First-principles data

ordered Cd₀.₄Hg₀.₆Se₀.₄Te₀.₆(010) surface [#8], 9.2 Å thick film; PBE; ionization potential (IP) 5.24 eV
ordered Si₀.₅Ge₂.₅N₄ [#82], substitutional gallium on the germanium site (site 2 of 2), 10% Ga doping; PBE; a-axis lattice constant 6.834 angstrom; lattice parameter c 6.821 angstrom; average distance from the dopant site to its 4 nearest neighbors 1.907 angstrom; change in cell volume per atom 0.911 %
CoRuSi₄ [#59]; LDA; density of states within about 0.4 eV of the Fermi energy 0.301 states/eV per atom
2H-SiC [#186]; HSEsol; calculated smallest valence-to-conduction band gap at the same k-point 5.008 eV; vs expt.: SiC (3C, F-43m): smallest direct gap 6.0 eV (298 K)
RuNiAl₄ [#166], substitutional copper on the ruthenium site, 1 out of 4; PBE; density of states within about 0.4 eV of the Fermi energy 0.459 states/eV per atom
Mg₃ZnCd₂Te₆ [#8]; r2SCAN; a-axis lattice constant 7.881 angstrom; unit cell dimension b 13.66 angstrom; lattice parameter c 7.868 angstrom; calculated density 4.693 g/cc; mean nearest-neighbour (NN) spacing 2.741 angstrom; cell angle beta (conventional cell) 109.5 deg
rutile-type IrO₂, substitutional hydrogen on the oxygen site, 1 out of 16; PBE; substitution energy 2.67 eV
ordered AgI₀.₅Br₀.₅ [#123]; GFN1-xTB (tight binding); volume per atom 27.1 Å³ per atom